DFT results

| compound | symmetry | theory | modulus of rigidity [GPa] | E-modulus [GPa] | Poisson's ratio | crystal density [g cm⁻³] | B [GPa] | universal anisotropy |
|---|---|---|---|---|---|---|---|---|
| Bi₃GaSe₆ | Cmc2₁ | r²SCAN+rVV10 | 16.8 | 45.4 | 0.35 | 7.01 | 50.4 | 0.31 |
| BaAuInGe₂ | I4mm | r²SCAN | 28.6 | 74.6 | 0.30 | 8.00 | 62.9 | 0.16 |
| LaIrAsO | P4/nmm | r²SCAN | 59.6 | 152 | 0.27 | 9.65 | 106 | 0.61 |
| CsCl-type CaHg | Pm-3m | r²SCAN | 23.0 | 58.4 | 0.27 | 7.55 | 42.1 | 0.64 |